Computed values

crystal & symmetry & case & functional & result \\
\hline
YBiTe & P3m1, #156 & - & r²SCAN+rVV10 & shear modulus μ 19 GPa; tensile modulus 47 GPa \\
CsKAs & R-3m, #166 & - & DFT (r2SCAN) & B0 17 GPa \\
CaGdTiNbO7 & Imma, #74 & - & r²SCAN with the gap of HSE06, with independent particles & k (film, λ = 193 nm) 1.16; n (film, λ = 193 nm) 1.79 \\
Yb4Bi3 & I-43d, #220 & - & DFT (PBEsol) & mass per unit volume 10.63 g/cm3; electronic density of states at the Fermi level N(EF) 1.86 per eV per atom \\
chalcopyrite CuBS2 & - & temperature: 300 & DFT (r2SCAN) & largest principal value of the r2SCAN BTE lattice thermal conductivity tensor at 300 K 12.95 W m-1 K-1; average LTC at 300 K excluding isotope scattering, from r2SCAN Boltzmann transport calculations 11.87 W m-1 K-1; r2SCAN BTE 4ph share of heat-carrying phonon scattering at T = 300 K 7.2 %; phonon mean free path at which the normalized cumulative κL reaches 0.5 (BTE with r2SCAN, T = 300 K) 224.3 nm; lattice thermal conductivity along the a axis at 300 K from the Boltzmann transport equation with r2SCAN 11.08 W m-1 K-1; κph(300 K) parallel to b from the Peierls–Boltzmann equation at the r²SCAN level 11.08 W m-1 K-1 \\
Li2CuAs & P63/mmc & - & DFT (r2SCAN) & net spin moment 0.0 μB per atom \\
NaCdBSe3 & Cc, #9 & - & r²SCAN+rVV10 & cell volume per atom 24 Å^3/atom \\
Sc3RuN & Pm-3m, #221 & - & DFT (r2SCAN) & B0 136 GPa \\
Al2SeO6 & P-31m, #162 & - & DFT (r2SCAN) & shear modulus μ 191 GPa; tensile modulus 457 GPa \\
InGe3Te & R-3m, #166 & - & r²SCAN with spin-orbit coupling & E_inv (r2SCAN, negative for inverted bands) 0.04 eV \\
Mg4Hg2CdGa & I4/mcm & - & DFT (r2SCAN) & formation energy per atom -0.2 eV atom⁻¹ \\
Nb6IrAl & Pm-3, #200 & - & DFT (r2SCAN) & mass per unit volume 9.39 g/cm3; energy relative to the most stable decomposition products -8 meV/atom; cohesive energy 6.52 eV atom⁻¹; electronic density of states at the Fermi level N(EF) 0.78 per eV per atom \\
CoSc(BO3)2 & R-3, #148 & temperature: 300 & hybrid DFT (HSE06) & lattice thermal conductivity along the c axis at 300 K (BTE, HSE06) 20.91 W m-1 K-1 \\
Nb3MoC4 & Pm-3m, #221 & - & DFT (r2SCAN) & net spin moment 0.0 μB per atom \\
CaLu3Sc4Ir8 & Pm-3m, #221 & - & DFT (r2SCAN) & formation energy per atom -0.9 eV atom⁻¹ \\
Zn3CrN4(120) slab & Pmn21, #31 & no spin & DFT (r2SCAN) & surface energy per unit area 1.1 J/m^2 \\